Simulation summary

## Sc<sub>3</sub>As<sub>2</sub>S in P-3m1, #164, (10-10) surface plane, 16.3 Å slab
PET-MAD-S 1.6 (machine-learned potential) results
surface formation energy: 1.9 J m⁻²

## Nb-Cu compound NbCu<sub>2</sub> in P6/mmm, #191
r²SCAN results
volume: 14 Å³/atom

## La-Au-Al compound La<sub>2</sub>Au<sub>6</sub>Al in P-3m1, #164, (11-20) surface plane, 6.3 Å slab
WC results
work function φ: 4.2 eV

## Rh-Zn-Al compound RhZn<sub>2</sub>Al<sub>6</sub> in P-62m, #189, (10-10) surface plane, 18.4 Å slab
HSE03 results
theoretical bandgap energy: 0.0 eV

## Mg2STe in R3m, (11-20) surface, 8.5 Å film
HISS+SOC results
theoretical minimum vertical band gap: 3.454 eV

## Rh-Sn compound Rh<sub>3</sub>Sn<sub>4</sub>, (100)-cut slab, thickness ~12 Å, Ni replacing the outermost Rh atoms
GGA-PBEsol results
work function φ: 4.2 eV

## CaBiBS<sub>4</sub> in C2/m, #12, free-standing 2D crystal, 1L
GLLB-SC results
theoretical bandgap energy: 4.1 eV

## niobium nickel arsenide Nb<sub>4</sub>NiAs in P4/mcc, #124, (101) surface plane, 5.8 Å slab
HSE06 results
DOS within ~0.2 eV of E<sub>F</sub>: 0.727 states/eV per atom

## lanthanum indium telluride La<sub>4</sub>InTe<sub>3</sub> in I4/mmm, #139, Pb-for-In substitution (Pb<sub>In</sub>), 1 of 4 replaced
TM results
remark: doubtful: it includes the strain energy of another functional's geometry
substitution energy E<sub>sub</sub>: -0.6 eV

## TmAu2 in I4/mmm, (001) surface, 9.0 Å film
TASK results
DOS within ~0.2 eV of E<sub>F</sub>: 2.182 states/eV per atom
spin polarization near E<sub>F</sub>: -84.26 %
maximum spin magnetic moment on a single atom: 1.368 μ_B

## Sr2GeO4 in Fddd
rigid-ion Morse (force field) results
volume: 17 Å³/atom

## niobium manganese phosphide NbMn<sub>4</sub>P<sub>2</sub> in P4<sub>2</sub>/mnm, #136, (001) surface plane, 9.0 Å slab
HISS results
work function φ: 3.8 eV